## hexagonal MoRu<sub>3</sub>Co<sub>2</sub> (P-6m2)
SevenNet-0 (machine-learned potential) results
lowest zone-center optical phonon frequency (negative if imaginary): 36.17 cm-1

## orthorhombic ordered Si<sub>0.5</sub>Ge<sub>0.5</sub> (Fmmm), under an applied pressure of 3 GPa
Tersoff (force field) results
remark: doubtful: it relaxed to a cell whose proportions differ from the given one's by over 8%
lowest zone-center optical phonon frequency (negative if imaginary): 199.6 cm-1

## tetragonal BeZnSe<sub>2</sub> (P-4m2), +2% [001] uniaxial strain
PBEsol results
E(ε) − E(0): 1.630 meV atom⁻¹
uniaxial stress (+ tensile, − compressive): 1.480 GPa

## TeSe2 (C2), at 4 GPa
HSE06+D3(BJ) results
computed minimum direct band gap: 0.611 eV

## orthorhombic Zr<sub>2</sub>TiVAs<sub>2</sub> (Immm)
LDA results
remark: doubtful: it includes the strain energy of another functional's geometry
mixing energy relative to ZrTiAs and ZrVAs in the I4/mmm structure: -11.98 meV atom⁻¹

## monoclinic In<sub>6</sub>Te<sub>5</sub>S (Cm)
rVV10 results
ΔH<sub>f</sub>: -0.33 eV/atom

## tetragonal KCuO (I4/mmm), -3% isotropic strain within the (001) plane
HSE06 results
computed band gap: 2.91 eV

## tetragonal MgNiO<sub>2</sub> (P4/mmm)
HSE06 results
largest on-site spin moment: 1.758 μB

## ScAu2Zn (P4/mmm)
PBEsol results
remark: without LO-TO splitting
top zone-centre optical mode: 209 cm-1

## half-Heusler TaPtGa
LDA results
lowest zone-center optical phonon frequency (negative if imaginary): 177.8 cm-1

## monoclinic Sr<sub>4</sub>AgAu<sub>3</sub>Bi<sub>4</sub> (Cm)
TASK results
mean density of states in a window of roughly ±0.4 eV centred on E<sub>F</sub>: 0.046 states/eV per atom

## hexagonal Hf<sub>2</sub>GeN (P6<sub>3</sub>/mmc), +1.2% isotropic strain within the (0001) plane
HSE06 results
mean density of states in a window of roughly ±0.2 eV centred on E<sub>F</sub>: 0.315 states/eV per atom
average in-plane stress (tensile positive): 2.988 GPa